According to r2SCAN for the defects, against the other code's G0W0 band edges, TaSbO5 (P21/c) has a p-type doping limit above G0W0's valence-band top of 1.77 eV and a n-type doping limit below G0W0's conduction-band bottom of -1.20 eV.
According to r2SCAN for the defects, against the other code's G0W0 band edges, Ba2TiO4 (barium orthotitanate) (Fmm2) has a p-type doping limit above G0W0's valence-band top of 1.11 eV and a n-type doping limit below G0W0's conduction-band bottom of -0.89 eV.
At the r2SCAN for the defects, against the other code's G0W0 band edges level, BiRbO2 (C2/c) shows a p-type doping limit above G0W0's valence-band top of 0.97 eV.